Simulation summary

vapor-phase abstraction reaction of Al(C2H5)3 with bromine atoms producing Al(CH3CH)(C2H5)2 and HBr by ωB97X-D3(BJ) => Al Hirshfeld charge (first product) 0.53 e, Br-H distance (new bond, second product) 1.42 Å, BO_Mayer(Br–H) of the new bond in product 2 0.99, Hirshfeld charge of the bromine atom in the second product -0.10 e
vapor-phase abstraction reaction of Al(CH3)2Cl with oxygen atoms producing Al(CH2)(CH3)Cl and OH by ωB97X-D3(BJ) => Al Hirshfeld charge (first product) 0.55 e, O-H distance (new bond, second product) 0.98 Å, BO_Mayer(O–H) of the new bond in product 2 0.99, Hirshfeld charge of the oxygen atom in the second product -0.17 e